Computed values

When trigonal La2Au6Si (lanthanum gold silicide) [P-3m1] is calculated with r2SCAN, the ΔEf is -0.65 eV per atom. We ran TM on tetragonal ReNi5Al intermetallic [P4/mmm] and found that its average DOS within approximately ±0.4 eV of the Fermi level is 0.896 states/eV per atom. When tetragonal GdZn2SiGe [P4/nmm] is calculated with r2SCAN, the calculated band gap is 0.00 eV. We ran SOGGA11-X on C10H5F5Fe [P21/m] (at 3 GPa) and found that its calculated band gap is 7.10 eV. When hexagonal CrNiGe (chromium nickel germanide) [P6_3/mmc] is calculated with mBEEF (remark: not the ground state; doubtful), the cell volume per atom is 12.7 Å^3/atom. When monoclinic YScTi4Co2 intermetallic [Pm] (10 GPa) is calculated with PBEsol, the cell volume per atom is 15.7 Å^3/atom. When Zr2GeC MAX phase is calculated with r2SCAN, the average DOS within approximately ±0.2 eV of the Fermi level is 0.361 states/eV per atom, the Voigt–Reuss–Hill shear modulus is 91.72 GPa, the polycrystalline Young's modulus (Hill) is 229.2 GPa, the elastic stiffness c11 is 263.0 GPa, the elastic stiffness c12 is 83.65 GPa and the elastic stiffness c13 is 103.0 GPa. We ran PBEsol on orthorhombic Ba2BiTaO6 (barium bismuth tantalum oxide) [Pmm2] and found that its lowest optical phonon frequency at Γ (imaginary shown as negative) is 33.20 cm⁻¹, its average electronic part of the relative permittivity is 4.839 and its directionally averaged long-wavelength refractive index is 2.200. When rhombohedral Cd4SnSe2Te3 [R-3m] is calculated with PET-OMat-S (machine-learned potential), the ΔEf is -0.35 eV per atom. We ran r2SCAN on rhombohedral CB4Cl6O [R3m] (+3% shear, axes [0001] and [11-20]) (remark: doubtful: the result may have an error that comes from the set-up or the analysis) and found that its me* is 3.10 mₑ. We ran HSE12 on trigonal Zn3SSe2 [P3m1] and found that its calculated smallest direct gap is 2.908 eV. When tetragonal Au7Li intermetallic [I4/mmm] is calculated with r2SCAN, the ρ_calc is 16.95 g/cc, the mean nearest-neighbour distance is 2.850 Å, the unit-cell edge length a is 4.043 Å, the unit-cell parameter c is 16.60 Å and the mean bond length between the Li site and its 12 nearest neighbours is 2.850 Å.